## trigonal Bi3Te2S (space group P-3m1), Cl at the Te position (ClTe) (6-fold site), 1 in 12
r2SCAN+D3(BJ) results
remark: doubtful
total magnetization of the cell: 0.333 μB
maximum local spin moment: 0.032 μB

## trigonal Co2In3 (space group P-3m1), neutral vacant Co site (VCo), 30-atom cell
HISS results
remark: doubtful
total magnetization of the cell: 16.7 μB

## trigonal Ge3Si (space group P3m1), P at the Si position (PSi) (site 1 of 4), 1 in 12
DFT-HSE06 results
remark: doubtful
total magnetization of the cell: 1 μB

## cubic Rb2ReBr6 (space group Fm-3m), neutral vacant Re site (VRe), 36-atom cell
DFT-r2SCAN results
remark: not the ground state; doubtful
total magnetization of the cell: 5 μB

## monoclinic Cd4SeTe3 (space group Pc), neutral vacant Cd site (VCd) (site 1 of 4), 32-atom cell
DD-r2SCANH results
remark: doubtful
total magnetization of the cell: 2 μB

## Hf3S4Se2, vanadium at the Hf position in a sheet, 1 in 12
r2SCAN+D3(BJ) results
total magnetization of the cell: 1 μB
maximum local spin moment: 1.080 μB

## InAlAsSb (space group P3m1), neutral In-on-As antisite, 36-atom cell
DFT-PBEsol results
remark: doubtful
total magnetization of the cell: 0.234 μB
maximum local spin moment: 0.021 μB

## rhombohedral MnB2SnO6 (space group R-3), neutral H in an interstitial position (H_i), 40-atom cell
DFT-r2SCAN results
total magnetization of the cell: 19 μB
maximum local spin moment: 4.403 μB